First-principles data

With r2SCAN+rVV10, we obtain for the reaction Si-O + HF → Si-F + H-O of one molecule with one Si-O bond in amorphous SiO₂ (low density) (at one 1.62 Å bond picked for a low transition state, with the attacked Si bonded to 4 O, and the leaving O to 2 Si at an angle of 129° to the bond, before the molecule comes) (remark: the glass is a bond-switching model) a partial charge of the attacked silicon from Bader analysis of 3.26 e and an AIM charge on the departing oxygen atom of -1.63 e. Calculations on the aqueous-phase complexation reaction Hf(OH)₄(H₂O)₂ + C₆H₆O₂ ⇌ Hf(C₆H₄O₂)(OH)₂(H₂O)₂ + 2 H₂O (ligand, in any protonation state: catecholate) with DLPNO-CCSD(T)/CBS//B3LYP-D4 plus ωB97M-V/SMD solvation with no outer waters (remark: not checked against measurements, and ωB97M-V/SMD's mean absolute error on binding constants is 8.1 log units) yield a common logarithm of the reaction equilibrium constant at 25 °C of 6.8.